With HSE06, we obtain for IrIn8O8 [I4/mmm] a density of states within about 0.4 eV of the Fermi level of 0.199 states/eV per atom, a spin polarisation near the Fermi level of -58.41 % and a largest spin moment on one atom of 0.045 μB.
With HSE06, we obtain for a neutral Sr vacancy in Sr2TiOsO6 [Fm-3m] (40-atom cell) (remark: doubtful: the run may have ended in a false, metastable or unconverged electronic or spin state) a density of states within about 0.4 eV of the Fermi level of 0.354 states/eV per atom.
With PBEsol, we obtain for a neutral In-on-Rh antisite in RhPd2In4 [I4/mmm] (28-atom cell) a density of states within about 0.4 eV of the Fermi level of 0.408 states/eV per atom.
Calculations on a Pt_Ir center in Mg6IrZn [I4/mmm] (11.1% Pt-doped) with PBEsol yield a density of states within about 0.4 eV of the Fermi level of 0.321 states/eV per atom.
Calculations on a Co_Pd center (4-fold site) in BaPd2P2 [Cmme] (1 in every 12 substituted) with r2SCAN (remark: doubtful: the cells may differ in a second way, such as a distortion that only some of them made, so their differences needn't come from the stated change) yield a density of states within about 0.4 eV of the Fermi level of 0.439 states/eV per atom.
Calculations on a Hg_Ga center in Sr5Au2Ga [Fmmm] (1 in every 4 substituted) with HISS yield a density of states within about 0.4 eV of the Fermi level of 0.588 states/eV per atom.
With HSE06, we obtain for Pd2Au7CuSn6 [Pm] a density of states within about 0.4 eV of the Fermi level of 0.280 states/eV per atom.
With r2SCAN, we obtain for U2SbN2 [I4/mmm] a density of states within about 0.4 eV of the Fermi level of 0.839 states/eV per atom, a spin polarisation near the Fermi level of 95.06 % and a largest spin moment on one atom of 1.608 μB.
With HSE06, we obtain for an Y_Pd× center (13-fold site) in CaYPd8B2 [P-31m] (36-site supercell) a density of states within about 0.4 eV of the Fermi level of 0.285 states/eV per atom.
Calculations on a Pt_Cu center (next to 10 Cu and 2 Ti) in TiCu8 [I4/mmm] (1 in every 24 substituted) with HSE06 yield a density of states within about 0.4 eV of the Fermi level of 0.437 states/eV per atom.
With r²SCAN+rVV10, we obtain for In substituting for Si in Ir2Ni4GaSi [P-4m2] (1 in 4) a density of states within about 0.4 eV of the Fermi level of 0.722 states/eV per atom, a spin polarisation near the Fermi level of -49.14 %, a net spin moment of the cell of 11.03 μB and a largest spin moment on one atom of 0.877 μB.
Calculations on a Va_Ti× center (site 1 of 2) in Ti4VCrN6 [C2/m] (24-site supercell) with PBEsol yield a density of states within about 0.4 eV of the Fermi level of 0.395 states/eV per atom, a spin polarisation near the Fermi level of -5.62 %, a net spin moment of the cell of 2.621 μB and a largest spin moment on one atom of 1.679 μB.
With HSE06, we obtain for a Pb_Ge center in FeAl6Ge2 [P31m] (1 in every 12 substituted) (remark: doubtful: the cells may differ in a second way, such as a distortion that only some of them made, so their differences needn't come from the stated change) a density of states within about 0.4 eV of the Fermi level of 0.192 states/eV per atom.
With r2SCAN, we obtain for Pt3Sn4 [C2/m] a density of states within about 0.4 eV of the Fermi level of 0.306 states/eV per atom.
Calculations on Sn3TiTe8 [R-3m] with SCAN+rVV10 yield a density of states within about 0.4 eV of the Fermi level of 0.596 states/eV per atom.
With LDA, we obtain for Ti2CoGa3 [P63/mmc] a density of states within about 0.4 eV of the Fermi level of 0.949 states/eV per atom, a spin polarisation near the Fermi level of -0.12 % and a largest spin moment on one atom of 0.475 μB.
Calculations on Ge substituting for Al in MgAu4Zn2Al [R-3m] (1 in 4) with vdW-DF2 yield a density of states within about 0.4 eV of the Fermi level of 0.267 states/eV per atom.
Calculations on WVS3Se [Imm2] with rVV10 yield a density of states within about 0.4 eV of the Fermi level of 0.234 states/eV per atom, a spin polarisation near the Fermi level of -27.87 % and a largest spin moment on one atom of 0.856 μB.
Calculations on Ba5V5O14 [P-3m1] with AM05+U yield a density of states within about 0.4 eV of the Fermi level of 0.192 states/eV per atom, a spin polarisation near the Fermi level of 99.96 % and a largest spin moment on one atom of 2.200 μB.
Calculations on NbNi2Te2Se [P21/m] with LDA yield a density of states within about 0.4 eV of the Fermi level of 0.585 states/eV per atom.
With r²SCAN+D3(BJ)+SOC, we obtain for Sb3Se2 [R-3m] a density of states within about 0.4 eV of the Fermi level of 0.473 states/eV per atom.
Calculations on a K_Sr center in BaSrTiNbO6 [F-43m] (1 in every 4 substituted) with r2SCAN (remark: doubtful: the k-mesh, or the interpolation on it, may be too coarse) yield a density of states within about 0.4 eV of the Fermi level of 0.179 states/eV per atom.
Calculations on a S_C center in Hf3CP [Cmcm] (1 in every 6 substituted) with r2SCAN yield a density of states within about 0.4 eV of the Fermi level of 0.319 states/eV per atom.
Calculations on an O_N center in Ca3N [P63/mcm] (1 in every 6 substituted) with SG4 yield a density of states within about 0.4 eV of the Fermi level of 0.593 states/eV per atom.
With AM05, we obtain for a Li_Ni center (site 1 of 2) in Ni3Au [I4/mmm] (16.7% Li-doped) a density of states within about 0.4 eV of the Fermi level of 1.383 states/eV per atom, a spin polarisation near the Fermi level of -45.98 %, a net spin moment of the cell of 2.131 μB and a largest spin moment on one atom of 0.460 μB.
Calculations on Al3N2As [P3m1] with MS-B86bl yield a density of states within about 0.4 eV of the Fermi level of 0.104 states/eV per atom.
Calculations on HfSb2 [P4/nmm] with PBEsol yield a density of states within about 0.4 eV of the Fermi level of 0.344 states/eV per atom.
With HISS, we obtain for Sc3AlN2 [P63/mmc] a density of states within about 0.4 eV of the Fermi level of 0.252 states/eV per atom.
With r²SCAN+D3(BJ), we obtain for a P_Te center (site 2 of 3) in a sheet of Hf2TaS3Te3 (1 in every 9 substituted) a density of states within about 0.4 eV of the Fermi level of 0.316 states/eV per atom.
With r²SCAN+D3(BJ)-ATM, we obtain for a neutral Te interstitial in Hf2TaSe3Te3 [P3m1] (36-atom cell) (remark: doubtful: a reported test of magnetic order or of stability may not show what is said of it) a density of states within about 0.4 eV of the Fermi level of 0.272 states/eV per atom.
With r2SCAN, we obtain for a Bi_i× center in Ir2BiO6 [P-31m] (27-site supercell) (remark: not the ground state) a density of states within about 0.4 eV of the Fermi level of 0.453 states/eV per atom, a spin polarisation near the Fermi level of -28.35 %, a net spin moment of the cell of 4.001 μB and a largest spin moment on one atom of 0.526 μB.
Calculations on a Fe_Rh center in V6RhPt [Pm-3] (1 in every 4 substituted) with vdW-DF-cx yield a density of states within about 0.4 eV of the Fermi level of 1.111 states/eV per atom.